Calculated properties

| Crystal | Space group | System | Method | Remark | Surface energy [J/m²] |
|---|---|---|---|---|---|
| Sc4Pd2In5 | P2/m | (10-1) surface | r²SCAN | - | 1.1 |
| RbHg2In4 | I4/mmm | (111) surface | r²SCAN+rVV10 | perhaps lowered by a distortion | 0.4 |